1. Sc5NiGa2 [No. 55]: r²SCAN interband ε2 at 0.5 eV 64, interband ε2 at 0.75 eV 53, interband ε2 at 1 eV 38, interband ε2 at 1.25 eV 29, interband ε2 at 1.5 eV 22, interband ε2 at 2 eV 14
2. YMg3Ag4 [No. 123]: r²SCAN interband ε2 at 3 eV 6.0, interband ε2 at 5 eV 5.9